[r2SCAN+rVV10] clean tungsten (110) surface, full inhibitor layer of HCOOH (bound by HCOOH → CHO2* + ½ H2), 1.48 nm² surface unit cell, packing density 7.4 molecules/nm² (remark: the full layer is bonded otherwise than a lone molecule): mean O-W bond length to the surface = 2.08 Å, mean Bader charge of the largest adsorbed fragment of a molecule = -0.69 e, Δμ per cell vs. the uninhibited surface (positive for positive end outward) = 1.06 e Å
[transition-state theory on HSE06-D3(BJ)//r2SCAN+rVV10] Si(100)-(2×1), with one H on each dimer atom, carrying the product of Mo(CO)6 → Mo(CO)5* + CO, H2 adsorbed, 1.18 nm² supercell (remark: not checked against measurements): Arrhenius activation energy for molecular desorption (250 °C) = 0.00 eV, decadic logarithm of the molecular desorption rate constant in s⁻¹ at 150 °C = 12.0, decadic logarithm of the molecular desorption rate constant in s⁻¹ at 250 °C = 12.0, decadic logarithm of the molecular desorption rate constant in s⁻¹ at 350 °C = 12.0, decadic logarithm of the molecular desorption rate constant in s⁻¹ at 450 °C = 12.0
[ωB97M-V//r2SCAN+rVV10] β-Si3N4(0001) surface with 6.0 NH2 and 6.0 NH groups per nm², etch step (*N)2(*NH)SiF + H2O(g) → (*N)(*NH)SiF(OH) + *NH (H2O breaking the Si-N back bond (to *N)), 1.50 nm² surface cell (remark: r2SCAN+rVV10 missed its lab check on barriers; a lower path may exist): activation energy Ea, referenced to the adsorbed state = 2.69 eV, TS energy relative to separated reactants = 2.27 eV, barrier height for the reverse reaction = 1.90 eV
[r2SCAN meta-GGA] amorphous form of InGaZnO4, In atom (neighbours O at 2.07, 2.14, 2.20, 2.24, 2.40 and 2.51 Å; H at 2.13 Å; nearest metal In at 3.21 Å; 2.13 Å from the defect) at interstitial H (charge 0; as H on metal; nearest metals Zn at 1.7 Å, In at 2.1 Å, In at 2.7 Å, In at 3.1 Å and Ga at 3.3 Å) (remark: a learned potential made the glass; the structure isn't a minimum in HSE06; this method's Ga and In couplings were 30 to 70% too small in two measured radicals; the isotropic part lacks core polarization; this form is never the stable one in HSE06): isotropic hyperfine interaction with the indium-115 nucleus = -181 MHz, principal value of A(¹¹⁵In) with the smallest magnitude = -158 MHz, ¹¹⁵In hyperfine coupling tensor principal component (intermediate in magnitude) = -190 MHz, principal ¹¹⁵In hyperfine coupling constant of greatest magnitude = -195 MHz
[LDA on r2SCAN geometries] cobalt monoaluminide (CoAl) [Pm-3m], shear displacement by [001] across the (110) plane, εzz = −3% (z ∥ plane normal), enthalpy at the corresponding fixed σzz (remark: not checked against measurements): γ_usf with in-plane atomic positions held fixed and relaxation along the plane normal = 2464 mJ/m²
[r2SCAN+rVV10] amorphous SiO2 slab bearing 4.1 surface Si-CH3 groups per nm², full inhibitor layer of aniline (bound by aniline → C6H6N* + H*, opening a bond of the surface), 1.45 nm² surface unit cell, packing density 2.8 molecules/nm² (remark: this method missed its lab check on layers' densities and losses; one patch of a glass that a learned potential made; sensitive to the site; the slab may have a lower form; this layer may not form): mean per-molecule reaction energy (ΔE) = -0.64 eV, energy change on re-adsorption of the most loosely bound inhibitor molecule = -0.11 eV
[RPBE on rescaled r2SCAN geometries] nickel monosilicide (NiSi) [Pnma], self-supporting film (orientation (100), thickness 0.77 nm), slab of 12 atomic layers cleaved to leave Si 0.87 Å above the underlying Ni plane on each face, upper face carrying an ordered array of 5.4 O adatoms per nm² (remark: this method missed its lab check on elements' work functions): WF (avg. of top and bottom faces) = 5.27 eV
[CCSD(T)//ωB97X-D3(BJ)] reaction GeFCl2(g) → GeCl2(g) + F(g) (remark: not checked against measurements): bond dissociation energy at 0 K = 3.17 eV
[HISS] O vacancy–NH complex near the amorphous SiO2/amorphous InGaZnO4 interface (model 2), in the amorphous InGaZnO4, 0.5 Å away from interface 2 (remark: one site in one model; a metastable level in HSE06; the passivant doesn't stay bonded at the defect; the same calculation in HSE06 missed its lab check): +2/+1 CTL referenced to the VBM of amorphous InGaZnO4 = 1.72 eV, +1/0 CTL referenced to the VBM of amorphous InGaZnO4 = 1.53 eV
[binary-encounter-Bethe (BEB) theory on Hartree-Fock orbitals with an ωB97M-V threshold] gaseous HiPr-fmd, name: N,N'-diisopropylformamidine (remark: not checked against measurements): Maxwellian electron-impact ionization rate coefficient at Te = 2 eV = 5.1e-16 m³/s, Maxwellian electron-impact ionization rate coefficient at Te = 3 eV = 3.9e-15 m³/s, Maxwellian electron-impact ionization rate coefficient at Te = 5 eV = 2.6e-14 m³/s, Maxwellian electron-impact ionization rate coefficient at Te = 10 eV = 1.4e-13 m³/s
[r2SCAN+rVV10] (110)-oriented MgF2 surface, top Mg atom (originally bonded to 5 F) carrying 1 DME (DME = 1,2-dimethoxyethane), 1.58 nm² surface cell: Mg Bader charge = 1.79 e, total ligand charge by Bader partitioning = 0.03 e, distance the Mg atom is displaced outwards = 0.14 Å, shortest bond length between the Mg atom and the surface = 1.98 Å, residual coordination number of the Mg atom to the surface = 5
[r2SCAN with HSE06 band edges + a polaron self-interaction correction] zircon (ZrSiO4), Al replacing Zr (remark: a charge may not be stable; this method missed its lab check on levels): zero-phonon energy for electron capture at a centre of charge 0 = 5.20 eV, E_rel (e⁻ capture at q = 0) = 1.19 eV, mean phonon energy ħω for electron capture at q = 0 = 74 meV, lower bound on the Huang–Rhys factor S for electron capture in charge state 0 = 15.9, classical barrier for nonradiative electron capture in the 0 charge state = 3.40 eV, emission FWHM at 300 K for electron capture in charge state 0 = 0.74 eV
[r2SCAN+rVV10 with PBEsol's Born charges and ε∞] rutile TiO2, (101) film strained 50% of the way to the lattice of WO2, space group P1, the ideal rutile cell's axes, single domain at 0 K and fixed strain (remark: this method missed its lab check; the field probably drives it into or near another form; its symmetry isn't settled; undoped rutile TiO2 comes out much too soft): out-of-plane εr between E = −1 and +1 MV/cm = 320, induced out-of-plane polarisation at a field of 1 MV/cm, in the stiffer sense = 25.05 μC/cm², out-of-plane Wst at 1 MV/cm (stiffer field polarity) = 14.75 J/cm³
[ωB97M-V/SMD//B3LYP-D4] second transition state in the aqueous oxidation of the Si-H bond of SiH(GeH3)F-H (a cluster model of SiGe) by HO2⁻, 3 further explicit waters, etchant at 1 mol/L, multistep oxidation; at this point: H-O forms, Si-H breaks, O-O breaks and H transfer (remark: probably too high, as this functional overestimates saddles with a long O-O bond): Si–H(leaving group) Wiberg bond index = 0.52, IAO charge on the central Si atom = 1.09 e, IAO charge q(H) of the leaving atom = -0.15 e
[PBEsol on r2SCAN geometries] VN [P-6m2], Al migration by the vacancy mechanism, on V's site, paired with a vacancy of V (remark: not checked against measurements; a structure wasn't relaxed in its final electronic state; activation energies built on it missed their lab check): activation energy for migration within the (001) plane = 2.74 eV, Em (3D), upper bound = 3.20 eV, highest saddle-point energy for solute jumps, relative to the most stable solute–vacancy pair = 1.35 eV
[optB88-vdW//rev-vdW-DF2] dissociation step *C2H5 → *CH3 + *CH2 on the Al-terminated (001) facet of theta-phase CuAl2 (remark: the same calculation in rev-vdW-DF2 missed its lab check): activation energy (Ea) relative to the adsorbed reactant state = 1.75 eV